Computed values

HISS predicts that H-decorated O vacancy near the interface of amorphous Al$_{2}$O$_{3}$ on amorphous InGaZnO$_{4}$ (6.6 Å into the amorphous InGaZnO4 from interface 2) (remark: one site in one model; one charge is only metastable; the glass itself may hold the carrier; the passivant doesn't stay bonded at the defect; includes a wider rearrangement of the stack; the same calculation in HSE06 missed its lab check) has a defect level (+3/+2) above E$_{V}$ of a-InGaZnO$_{4}$ of 4.19 eV.

HISS gives Si-on-Hf substitutional defect near the amorphous HfO$_{2}$/amorphous InGaZnO$_{4}$ heterointerface (2.5 Å into the amorphous HfO2 from interface 2, at a site bonded to 6 O) (remark: one site in one model; a metastable level in HSE06; includes a wider rearrangement of the stack; the same calculation in HSE06 missed its lab check) a defect level (+1/0) above E$_{V}$ of a-InGaZnO$_{4}$ of 1.28 eV.

HISS predicts that N in place of O near the interface of amorphous SiO$_{2}$ atop amorphous InGaZnO$_{4}$ in model 2 (1.5 Å into the amorphous InGaZnO4 from interface 1) (remark: one site in one model; a metastable level in HSE06; the same calculation in HSE06 missed its lab check) has a defect level (+2/+1) above E$_{V}$ of a-InGaZnO$_{4}$ of 1.46 eV.